{"formula": "the Σ3 (111)[1-10] symmetric tilt grain boundary in fcc Ag", "case": "pulled along its normal at 0 K with the lateral lattice held, 12-site bicrystal 2.9 Å across at its narrowest with boundaries 14 Å apart", "xc": "r2SCAN", "remark": "not checked against measurements; too small to tell from the scatter between runs", "Δσ_ITS relative to the perfect crystal pulled along the same direction in its primitive cell [%]": 0.6}
{"formula": "(112)[1-10] symmetric tilt grain boundary in C11b MoSi2", "case": "pulled along its normal at 0 K with the lateral lattice held, 42-site bicrystal 4.5 Å across at its narrowest with boundaries 14 Å apart", "xc": "PBEsol", "remark": "not checked against measurements", "Δσ_ITS relative to the perfect crystal pulled along the same direction in its primitive cell [%]": -26.1}